Simulation summary

Crystal; Symmetry; Case; Theory; Remark; Result
Ca4Ta2O9; P21/c; Li on Ca's site, site 4e at 0.38 0.02 0.07; r2SCAN with HSE06 band edges; further charges may be stable; "unpaired electron number in the q = +1 state 0.00; unpaired electron number in the q = 0 state 1; unpaired electron number in the q = -1 state 0.00"
ZnAgPS4; #33; S antisite on the Zn site (S(Zn)); r2SCAN with HSE06 band edges; -; "unpaired electron number in the q = +2 state 0.00; unpaired electron number in the q = +1 state 1; unpaired electron number in the q = 0 state 0.00; unpaired electron number in the q = -1 state 1; unpaired electron number in the q = -2 state 0.00"
ZrMo2O8; C2/m; Nb on Mo's site; r2SCAN+rVV10 with HSE06 band edges; -; "unpaired electron number in the q = +3 state 0.00; unpaired electron number in the q = +2 state 1; unpaired electron number in the q = +1 state 0.00; unpaired electron number in the q = -1 state 0.00"
Si2ON2; Cmc21; interstitial Mo; r2SCAN with HSE06 band edges; further charges may be stable; "unpaired electron number in the q = +3 state 1; unpaired electron number in the q = +2 state 2; unpaired electron number in the q = 0 state 2; unpaired electron number in the q = -1 state 1; unpaired electron number in the q = -3 state 1"